DFT results

compound  system  functional  remark  C 1s core-level binding energy (CLBE, from the surface's pre-adsorption vacuum level, aligned to one measured peak) [eV]
α-cristobalite SiO2(101) with 4.9 single silanols per nm²  C atom (in C6H15O3Si; bonded to 3 H and C; one of 3 alike) of the adsorbed product of the step O-H* + Si(OEt)4 → O-Si(OEt)3* + EtOH, coverage 0.61 per nm²  r2SCAN ΔSCF on r2SCAN+rVV10 geometries  its lab check passed, but had no case like this; the product may have lower forms  290.35